1. cubic Sc2O3 (space group Ia-3), N migration by the vacancy mechanism, path: the lowest for long-range travel, on O's site, paired with a vacancy of O, charge +1: GGA-PBEsol (remark: not checked against measurements) migration barrier 1.43 eV